Os replacing Mg (OsMg) in periclase (magnesium oxide) (charge +1, spin 1/2, about D4h symmetry, nucleus: Os with 6 O at 2.07 to 2.14 Å, part of the defect and with the most spin) was studied in HSE (remark: transition-metal guests' couplings missed their lab check; the orbital term is left out, and may be large; the isotropic part lacks core polarization; in a test radical the isotropic part was over 25% off the all-electron value), where its axial ¹⁸⁹Os hyperfine coupling b (A∥ = a + 2b) equals -86.0 MHz.